We ran AM05 on PtGeS2Se (C2/m) and found that its theoretical electronic band gap is 0.71 eV. When monoclinic VBiO5 (C2/c, monoclinic) is calculated with DD-r²SCANH, the theoretical electronic band gap is 2.97 eV. We ran PBEsol on monoclinic ordered Zn0.5Cd0.5Se0.75Te0.25 (Pm, monoclinic) and found that its lowest ω_opt(Γ) (< 0 if imaginary) is 22.71 cm⁻¹. When tetragonal Ir10NiAg (I4/mmm, tetragonal) is calculated with TM, the theoretical electronic band gap is 0.00 eV. We ran PBEsol on rhombohedral RbReCl6 (R-3, rhombohedral) ((10-10)-plane biaxial strain: +0.5%) and found that its D(E) averaged from about 0.2 eV below to about 0.2 eV above EF is 0.569 states/eV per atom, its degree of spin polarisation around EF is 99.98 %, its maximum spin magnetic moment on a single atom is 1.252 Bohr magnetons, its energy relative to the unstrained structure is 0.095 meV atom⁻¹ and its average in-plane normal stress (+ tensile, − compressive) is 0.102 GPa. We ran PET-OMAD-S (machine-learned potential) on zincblende MgSe and found that its νH is 0.383, its vL (polycrystal) is 4.244 km/s, its transverse elastic wave velocity in the polycrystal is 1.845 km/s and its elastic-constant Debye temperature TD is 209.1 K. We ran LDA on CrB-type ScSi (Cmcm) and found that its D(E) averaged from about 0.2 eV below to about 0.2 eV above EF is 0.514 states/eV per atom and its Fermi-surface average of vF is 4.305 10⁵ m/s. When monoclinic KCP (Cc, monoclinic) is calculated with r²SCAN, the unit-cell parameter a is 8.289 Å, the cell parameter along the b axis is 4.671 Å, the c-axis length is 9.625 Å, the ρ_calc is 1.488 g/cc, the avg. NN distance rNN is 2.044 Å and the β (conventional cell) is 100.5 °.